Calculated properties

Calculations on Pt₄MgGa₅ [Cm] with r2SCAN+SOC (remark: doubtful: it includes the strain energy of another functional's geometry) yield a ΔH_mix relative to Pt₂Mg₃ (P3̄m1) and Pt₂Ga₃ (P3̄m1) of -45.27 meV per atom.